In-Ga-Zn oxide (amorphous, 1:1:2 metal atomic ratio), In atom (bonded to 6 O; 3.88 Å from the defect) at interstitial H (charge -1; as H on metal; nearest metals Ga at 1.6 Å, Zn at 2.1 Å, Ga at 2.6 Å, Zn at 2.7 Å and Ga at 3.1 Å) / HSE06 on r²SCAN geometries (remark: such values missed their lab check, which had only other elements; a learned potential made the glass; usually not the lowest form at this charge) / quadrupole coupling C_Q of ¹¹⁵In 275 MHz